Calculated properties

Crystal	Symmetry	System	Functional	Remark	Total magnetic moment per cell [μB]	max. atomic spin moment ms [μB]
PtSn3S7Te	R3m	substitutional Nb on the Pt site, sublattice concentration 1/4	r2SCAN+rVV10	doubtful	0.500	0.347